DFT results

orthorhombic GaMg₂PN₄ (Pmn2₁), mercury-for-gallium substitution (Hg_Ga), 1 of 4 replaced by LDA (remark: doubtful: the moment doesn't fit the electron count, so bands are partly filled on this k-mesh) → total magnetic moment per cell 0.867 μ_B, maximum local spin moment 0.177 μ_B
trigonal AlCrF₆ (P-31c), indium-for-aluminum substitution (In_Al), 1 of 6 replaced by PBEsol → total magnetic moment per cell 18 μ_B, maximum local spin moment 2.481 μ_B